At the DFT-PBE level, a two-dimensional structure of CuLiBr2 (ΔL/L0 = +1% along the in-plane direction orthogonal to a shortest lattice vector, other dimensions clamped) (remark: doubtful: the reference from which the result counts may be unsound) shows an ionization potential of 5.46 eV.

According to HSE06@PBE, a two-dimensional structure of GeSb2SeTe3 (remark: doubtful) has an ionization potential of 4.58 eV.

At the HSE06@PBE level, a two-dimensional structure of ordered WSe1.5S0.5 (uniaxial strain εxx = +1%, x ∥ shortest lattice vector) shows an ionization potential of 5.38 eV.

According to DFT-PBE, a two-dimensional structure of HfS2 (at the lattice parameters of HfSe2) has an ionization potential of 6.63 eV.

According to r2SCAN+rVV10, a two-dimensional structure of Bi5SbTe9 (ε_biax = +1% in plane) has an ionization potential of 5.48 eV.

At the PBEsol+D3(BJ) level, a two-dimensional structure of InSe shows an ionization potential of 6.07 eV.

According to hybrid DFT (HSE06), a two-dimensional structure of SnO (ε_biax = +1% in plane) has an ionization potential of 5.97 eV.

According to DFT-PBEsol, a two-dimensional structure of Sn3ZrS8 has an ionization potential of 6.55 eV.

At the DFT (r2SCAN) level, a sheet of GeSe (-1% uniaxial strain in its plane, at right angles to a shortest lattice vector) shows an ionization potential of 4.28 eV.

According to revPBE, a two-dimensional structure of GaCl3 has an ionization potential of 7.84 eV.

According to PBE+D3(BJ), a sheet of SnGeSeTe (+0.8% uniaxial strain in its plane, at right angles to a shortest lattice vector) (remark: doubtful) has an ionization potential of 4.29 eV.

At the DFT-PBE level, a sheet of AsSbSeTe2 (remark: doubtful) shows an ionization potential of 4.74 eV.